{"compound": "quartz (SiO2)", "space_group": "P3_221", "system": "platinum interstitial, μ_tot(q = 0) = 0 μB, μ_tot(q = -1) = 1 μB", "method": "HISS", "remark": "one charge is never the lowest (negative U); one vibration describes it poorly; such values missed their lab check", "Huang Rhys factor (charge 0, from the geometry of charge -1)": 130, "effective phonon energy (charge 0, along the 0/-1 configuration coordinate) [meV]": 14, "effective phonon energy (charge -1, along the 0/-1 configuration coordinate) [meV]": 12, "emission width at 0 K (hole capture at charge -1) [eV]": 0.54}
{"compound": "monoclinic HfO2", "system": "interstitial oxygen, μ_tot(q = 0) = 0 μB, μ_tot(q = -1) = 1 μB", "method": "r2SCAN meta-GGA", "remark": "a lower electronic state was found; one charge is never the lowest (negative U); one vibration describes it poorly; from an extrapolated curve; such values missed their lab check", "Huang Rhys factor (charge -1, from the geometry of charge 0)": 130}
{"compound": "Ge", "system": "sulfur substitutional, μ_tot(q = +1) = 1 μB, μ_tot(q = 0) = 0 μB", "method": "HSE06 hybrid DFT", "remark": "it has rearranged away from the named sites; one vibration describes it poorly; from an extrapolated curve; such values missed their lab check", "Huang Rhys factor (charge +1, from the geometry of charge 0)": 39}
{"compound": "4H-SiC", "system": "rhodium interstitial, overall spin moment 2 μB when the defect charge is +1, 1 μB when it is 0, metastable arrangement when it is 0", "method": "r2SCAN meta-GGA", "remark": "the spin is unsure; one vibration describes it poorly; such values missed their lab check", "Huang Rhys factor (charge +1, from the geometry of charge 0)": 22, "effective phonon energy (charge +1, along the +1/0 configuration coordinate) [meV]": 25, "Huang Rhys factor (charge 0, from the geometry of charge +1)": 54, "effective phonon energy (charge 0, along the +1/0 configuration coordinate) [meV]": 22}